{"formula": "zincblende ZnTe", "case": "Cu at an interstitial site", "xc": "HSE06 hybrid DFT", "nearest-neighbor Cu-Te distance (charge state +1) [Å]": 2.59}
{"formula": "4H-SiC", "case": "B-N pair (B_C–N_C), lowest-energy configuration for each charge state", "xc": "DD-r2SCAN", "remark": "its two charges lie on unlike sites or axes; not checked against measurements", "(+/0) CTL above the VBM [eV]": 0.44, "dε(+1/0)/dP, referenced to the VBM [meV/GPa]": 2, "pressure coefficient of the depth of the (+1/0) charge transition level below the conduction band edge [meV/GPa]": 1}
{"formula": "hexagonal TiOsP", "sg": "P-62m, hexagonal", "case": "at the r2SCAN equilibrium geometry", "xc": "HSE06 hybrid DFT", "areal ballistic conductance for transport normal to the (0001) plane [×10¹⁵ S/m²]": 0.507, "areal ballistic conductance for transport normal to the (10-10) plane [×10¹⁵ S/m²]": 0.314, "areal ballistic conductance for transport normal to the (11-20) plane [×10¹⁵ S/m²]": 0.308, "areal ballistic conductance for transport normal to the (10-11) plane [×10¹⁵ S/m²]": 0.465}
{"formula": "the gas-phase dissociative ionization e⁻ + GeH2(iBu) → GeH(iBu)⁺ + H + 2 e⁻", "xc": "r2SCAN-D4//ωB97X-D3(BJ)", "remark": "not checked against measurements", "reaction threshold energy from thermochemistry at 0 K [eV]": 10.22}
{"formula": "monoclinic InAl7N8", "sg": "Cm, monoclinic", "case": "substitutional Mg impurity at the Al site, alloy with ordered site occupancy, 2a crystallographic site with 4 adjacent nitrogen atoms, 1.91 Å away on average", "xc": "r2SCAN with HSE06 band edges + a polaron self-interaction correction", "remark": "may be too deep; the host's gap may be too narrow; this method missed its lab check", "(0/-) CTL above the VBM [eV]": 0.87, "(0/-) CTL below the CBM [eV]": 3.66}
{"formula": "H2O2 adsorbed on bare C54-TiSi2(001)", "case": "coverage 0.64 per nm², intact", "xc": "r2SCAN+rVV10", "remark": "the thin slab distorts; the surface is metastable, as it has a lower form; at best metastable, as a reacted form is lower in r2SCAN+rVV10", "minimum O-Ti distance between adsorbate O and surface Ti [Å]": 2.14, "largest O-O bond length change, adsorbed minus free molecule [Å]": 0.040, "largest change in O-H bond length on adsorption [Å]": 0.018}
{"formula": "gaseous ZnClI", "case": "name: chloroiodozinc", "xc": "ωB97X-D3(BJ)", "net atomic charge of zinc in the Hirshfeld scheme [e]": 0.49, "net atomic charge of chlorine in the Hirshfeld scheme [e]": -0.29, "net atomic charge of iodine in the Hirshfeld scheme [e]": -0.20}
{"formula": "second transition state in the aqueous cleavage of the Si-Si bond of Si(OSiH3)2(SiH3)-SiH3 (a cluster model of silicon under its native oxide) by HF2⁻", "case": "3 further explicit waters, etchant at 1 mol/L, associative path; at this point: Si-Si breaks", "xc": "ωB97M-V/SMD//B3LYP-D4", "Si-Si WBO (bond to leaving group)": 0.24, "intrinsic atomic orbital partial charge on the central silicon atom [e]": 1.46, "charge of the departing Si atom in the intrinsic atomic orbital basis [e]": -0.20}
{"formula": "an isolated pair of neutral Mn and Sn atoms", "case": "lowest electronic state found, head-on collision, by centre-of-mass energy", "xc": "scalar-relativistic Hartree-Fock", "remark": "not checked against measurements", "r_min(E = 1 eV) [Å]": 2.203, "r_min(E = 3 eV) [Å]": 2.021, "r_min(E = 10 eV) [Å]": 1.736, "r_min(E = 30 eV) [Å]": 1.439, "r_min(E = 100 eV) [Å]": 1.131, "r_min(E = 300 eV) [Å]": 0.857}
{"formula": "rhombohedral LiNbO3", "sg": "R3c, rhombohedral", "case": "substitutional In impurity at the Nb site", "xc": "r2SCAN meta-GGA", "remark": "the spin is unsure", "local magnetic moment on the In atom in charge state +3, within its PAW sphere [μB]": 0.00}
{"formula": "β-Si3N4", "sg": "P63/m, hexagonal", "case": "substitutional Ga impurity at the Si site, total magnetic moment 1 μB for q = 0 and 0 μB for q = -1", "xc": "r2SCAN meta-GGA", "remark": "such energies were too low in their lab check", "vertical photoluminescence energy for electron capture at charge 0 [eV]": 4.22, "vertical photoionisation energy for hole release from charge state 0 [eV]": 0.77}
{"formula": "MoBr2(ads) → MoBr(ads) + Br(ads) on the Mo(321) surface", "xc": "harmonic transition-state theory on optB88-vdW//rev-vdW-DF2", "remark": "the same calculation in rev-vdW-DF2 missed its lab check on barriers", "decadic logarithm of the forward rate coefficient in s⁻¹ at 200 °C": 11.4, "decadic logarithm of the forward rate coefficient in s⁻¹ at 300 °C": 11.6, "decadic logarithm of the forward rate coefficient in s⁻¹ at 400 °C": 11.7, "300 °C reverse rate constant per site at unit coverages, log10(k/s⁻¹)": 9.1}